the barium scandium titanium oxide BaSc₂TiO₆ (Imm2) was studied in r²SCAN, where its calculated band gap E_g equals 3.17 eV.
ZrNF (zirconium nitride fluoride) (F-43m) (uniaxial strain ε = -1% along [001]) was studied in GGA-PBEsol, where its calculated band gap E_g equals 3.13 eV.
Within PBEsol0, SnCSi2O8 (C2) is found to have a calculated band gap E_g of 5.45 eV.
SnSiS₄ (I-4) was studied in HSE, where its calculated band gap E_g equals 3.21 eV.
Sr₂GeTiO₆ (P-3m1) was studied in HSE03, where its calculated band gap E_g equals 3.90 eV.
Within PBE0, the barium titanium tin oxide Ba₂TiSnO₆ (P4/mmm) is found to have a calculated band gap E_g of 3.98 eV.
Within PBE+D3(BJ), the gallium aluminum antimonide Ga₂AlSb₃ (Imm2) (pressure: 4.5 GPa) is found to have a calculated band gap E_g of 0.76 eV.
Within HSE06@PBE, SnGeSi₂O₈ (Imm2) is found to have a calculated band gap E_g of 4.47 eV.
CaBaHf2O6 (Amm2) was studied in GW (G0W0@PBE), where its calculated band gap E_g equals 5.44 eV.
Within GGA-PBEsol, TiW (Cmmm) (+3% uniaxial strain along [010]) is found to have a calculated band gap E_g of 0.00 eV.
the calcium iron iodide Ca₂FeI₆ (Fm-3m) was studied in GGA-PBE, where its calculated band gap E_g equals 0.19 eV.
trigonal GST147 (+2% equibiaxial strain in (0001), other strain components zero) was studied in rVV10 (remark: doubtful: the gap is so narrow that the bands may be crossed or inverted), where its calculated band gap E_g equals 0.14 eV. When GeSb4Te7 (amorphous) is measured, the optical gap is 0.5 eV (film, optical transmission).
the yttrium indium nitride Y₄InN₅ (R-3m) (using the Sc₄InN₅ cell parameters) was studied in r²SCAN, where its calculated band gap E_g equals 0.78 eV.
Within PBEsol0, anatase titania (relaxed from C2/c) is found to have a calculated band gap E_g of 4.32 eV. As measured, TiO2 (I41/amd) has a band gap of 3.2 eV (anatase, bulk).
the hafnium zirconium titanium oxide HfZrTi₂O₈ (Cm) was studied in PBE0, where its calculated band gap E_g equals 5.20 eV.
RhNiCu (P3m1) was studied in LDA, where its calculated band gap E_g equals 0.00 eV.